* BaZn2AlSn (space group I4mm): PBEsol C33 85.23 GPa, C44 22.07 GPa, Voigt-Reuss-Hill Poisson ratio ν_VRH 0.294, v_L (polycrystal) 3.839 km s⁻¹, aggregate shear-wave velocity V_S 2.074 km s⁻¹, elastic Debye temperature θ_D 241.4 K
* Cu2Sn2AsP2Sb (space group C2): PBEsol ΔH_f 0.02 eV per atom
* YNi2CuGa4 (space group R-3m), (10-10) surface, 3.5 Å film: PBEsol (remark: doubtful: the cells may differ in a second way, such as a distortion that only some of them made, so their differences needn't come from the stated change) electron work function 4.23 eV
* MgYPd5AsP (space group P4mm): PBEsol V/N 16.0 Å³/atom
* UReB4 (space group Cmmm): LDA+SOC (remark: doubtful: it includes the strain energy of another functional's geometry) ΔH_f -0.55 eV per atom
* TiW7 (space group P4/mmm): r2SCAN cell length a 4.475 Å, c-axis lattice parameter 6.320 Å
* ScCr2AlO6 (space group R3), neutral Li interstitial (Li(i)), 40-atom cell, from the pure elements: HSE06 (remark: doubtful: it includes the strain energy of another functional's geometry) formation energy E_f 0.60 eV
* Mg2ZnCdS4 (space group Cm): PBEsol ΔH_f -1.05 eV per atom
* BaNb5O8 (space group P4/m), neutral Nb interstitial, 28-atom cell: v2-sregTM N(E) within ~0.4 eV of E_F 0.263 states/eV per atom
* Ca2Au2Cu(100) slab (space group Immm), 8.4 Å film: TM (remark: doubtful: it includes the strain energy of another functional's geometry) specific surface energy 1.08 J m⁻²
* TaNb2Mo4W4 (space group C2/m): HSE06 (remark: doubtful: it includes the strain energy of another functional's geometry) ΔH_f -0.10 eV per atom
* Fe4Zn3 (space group I4/mmm): HSE06 calculated bandgap energy 0.00 eV
* NaBa3IrO6 (space group R-3c): r2SCAN N(E) within ~0.4 eV of E_F 0.328 states/eV per atom, spin polarisation of the electronic states near the Fermi level -94.63 %, maximum site-projected spin moment 0.955 μB
* titanium orthosilicate (TiSiO4) (space group Cmmm), (010)-oriented surface, 12.6 Å film: PET-OMAD-S (machine-learned potential) specific surface energy 1.04 J m⁻²
* Mg7Sn (space group I4/mmm), (100) surface, 6.7 Å film: r2SCAN N(E) within ~0.2 eV of E_F 0.472 states/eV per atom
* TaCuGe2 (space group P4/nmm), neutral Ge vacancy (VGe) (next to 4 Cu and 4 Ta), 32-atom cell: r2SCAN+SOC N(E) within ~0.4 eV of E_F 0.264 states/eV per atom
* MgCdZnSe3 (space group P3m1), (11-20) surface, 10.4 Å film: rSCAN calculated direct band gap 2.204 eV
* SrMg5Pd2 (space group Immm), (010) surface, 4.1 Å film: PBEsol (remark: doubtful) N(E) within ~0.2 eV of E_F 0.502 states/eV per atom
* LaBiO4 (space group P2_1/c), Ge-for-Bi substitution (GeBi), 1 in 4: HSE06 calculated occupied-unoccupied gap 2.283 eV, total spin magnetic moment of the cell 1 μB, maximum site-projected spin moment 0.782 μB
* SrMg6Al2 (space group P4/mmm): r2SCAN cell length a 4.612 Å, c-axis lattice parameter 10.25 Å, mass per unit volume 2.188 g cm⁻³, average nearest-neighbor distance ⟨d_NN⟩ 2.933 Å, Al–neighbour distance averaged over the 5 closest atoms 2.788 Å
* Ir2Co3 (space group I4/mmm), Pd-for-Ir substitution (PdIr), 1 in 10: PBEsol cell length a 2.632 Å, c-axis lattice parameter 17.34 Å, average bond length at the dopant site (12 nearest neighbors) 2.657 Å, ΔV/V (per-atom volumes) 0.041 %
* MnPt3 (space group P6_3/mmc), Cr-for-Mn substitution (CrMn), 25% Cr: r2SCAN N(E) within ~0.4 eV of E_F 0.932 states/eV per atom, spin polarisation of the electronic states near the Fermi level 24.07 %, total spin magnetic moment of the cell 17.45 μB, maximum site-projected spin moment 4.093 μB
* CaSc4Ga5(110) slab (space group P4/mmm), 9.5 Å film: LDA calculated bandgap energy 0.00 eV
* ordered BiSbSe1.5Te1.5 (space group C2/m), neutral Sb vacancy (VSb), 30-atom cell: r2SCAN+D3(BJ) (remark: doubtful: the moment doesn't fit the electron count, so bands are partly filled on this k-mesh) total spin magnetic moment of the cell 0.776 μB, maximum site-projected spin moment 0.098 μB
* As2Sb2TeSe2 (space group Pm): rVV10 V/N 28.1 Å³/atom
* Pt2CuIn4 (space group R-3m): HSEsol calculated bandgap energy 0.00 eV
* Ni2HfGe2 (space group I4/mmm), (100) surface, 7.6 Å film: r2SCAN+rVV10 electron work function 4.72 eV
* PbFe2P4O14 (space group P-1), neutral O vacancy (VO) (site 5 of 7), 42-atom cell: r2SCAN (remark: not the ground state) total spin magnetic moment of the cell 20 μB, maximum site-projected spin moment 4.130 μB
* Li2CdSiO4 (space group Pmn2_1), Sb-for-Si substitution (SbSi), 1 in 4: HSE06 calculated widest DOS gap near the Fermi level E_F 3.390 eV, calculated occupied-unoccupied gap 0.000 eV
* AgNCO (space group P21/m), W substituting for Ag, 1 in 8: TM (remark: doubtful: it includes the strain energy of another functional's geometry) energy of substitution 4.54 eV
* PtNi3 (space group Cmmm), neutral Ni-on-Pt antisite, 32-atom cell, Ni-rich: r2SCAN formation energy E_f 0.09 eV
* Cd2GeSe4 (space group I-42m), neutral Se vacancy (VSe), 35-atom cell: HSE06 average outward displacement of the defect's nearest neighbors -0.074 Å, largest displacement of a host atom 0.706 Å